DFT (r2SCAN) gives BiGaO3 [Pcca] a magnetic moment of 0.00 μB per atom. DFT (r2SCAN) predicts that Rh4Ir2P [P4/mmm] (remark: the magnetic order is undecided) has a magnetic moment of 0.14 μB per atom. DFT (r2SCAN) gives ThMn2Si2 [I4/mmm] a magnetic moment of 0.00 μB per atom. DFT (r2SCAN) predicts that SnBaAs2O6 [R-3m] has a magnetic moment of 0.00 μB per atom. DFT (r2SCAN) gives KMgVO4 [Pnma] a magnetic moment of 0.00 μB per atom. DFT-PBE gives Ba3Cu2Au2 [Immm] a magnetic moment of 0.00 μB per atom. r2SCAN+D4 predicts that IrZrSb [F-43m] has a magnetic moment of 0.00 μB per atom. r2SCAN+rVV10 gives InLuI4 [C2/m] a magnetic moment of 0.00 μB per atom. DFT (r2SCAN) predicts that Bi2UO6 [Immm] has a magnetic moment of 0.00 μB per atom. DFT (r2SCAN) gives TlCo2As2 [I4/mmm] a magnetic moment of 0.00 μB per atom. r2SCAN+rVV10 predicts that Ag3ICl2 [Cmcm] has a magnetic moment of 0.00 μB per atom. DFT (r2SCAN) predicts that CrHg2O5 [C2/m] has a magnetic moment of 0.00 μB per atom.